First-principles data

r2SCAN+rVV10 gives SrY₂Si₃O₁₀ (space group P1̄) a density of 4.17 g/cm³, an energy above competing phases of -9 meV/atom and a cohesive energy of 6.84 eV/atom.

r2SCAN meta-GGA predicts that orthorhombic calcium metagermanate perovskite has a density of 5.13 g/cm³, an energy above competing phases of 60 meV/atom and a cohesive energy of 5.34 eV/atom. In the lab, CaGeO3 (Pnma) shows a density of 5.17 g/cm³ (perovskite).

r2SCAN meta-GGA gives Pb₁₅Zr₁₆WO₄₈ (space group P1) a density of 7.95 g/cm³ and a cohesive energy of 6.13 eV/atom.

r2SCAN meta-GGA predicts that Nb6V7 (space group R-3m) has a density of 7.43 g/cm³, an energy above competing phases of 27 meV/atom, a cohesive energy of 5.51 eV/atom and a states at Fermi level of 1.17 per eV per atom.

r2SCAN meta-GGA gives Ag₂CdSiSe₂S₂ (space group Pc) a density of 5.00 g/cm³, an energy above competing phases of 11 meV/atom and a cohesive energy of 3.33 eV/atom.

r2SCAN+rVV10 gives Bi4As2Se3 (space group P-3m1) a density of 8.04 g/cm³, an energy above competing phases of 29 meV/atom and a cohesive energy of 2.93 eV/atom.

r2SCAN meta-GGA gives ordered MgTe₀.₂S₀.₈ (space group I4/mmm) a density of 3.21 g/cm³, an energy above competing phases of 97 meV/atom and a cohesive energy of 3.72 eV/atom.

r2SCAN meta-GGA gives Zr₂₄W₇N₄₈Se (space group Cm) a density of 7.04 g/cm³, an energy above competing phases of 52 meV/atom and a cohesive energy of 6.66 eV/atom.

r2SCAN+U gives TiV3O9 (space group C2/m) a density of 3.71 g/cm³ and an energy above competing phases of 26 meV/atom.

r2SCAN meta-GGA predicts that TiW₃ (space group Fm3̄m) has a density of 15.80 g/cm³, an energy above competing phases of 36 meV/atom, a cohesive energy of 7.20 eV/atom and a states at Fermi level of 0.78 per eV per atom.

r2SCAN meta-GGA gives NaGdO₂ (space group R3̄m) a density of 6.15 g/cm³, an energy above competing phases of 21 meV/atom and a cohesive energy of 5.63 eV/atom.

HSE06 hybrid DFT predicts that Sr₃CaTi₄O₁₂ (space group Pm) has a density of 4.87 g/cm³ and an energy above competing phases of 9 meV/atom.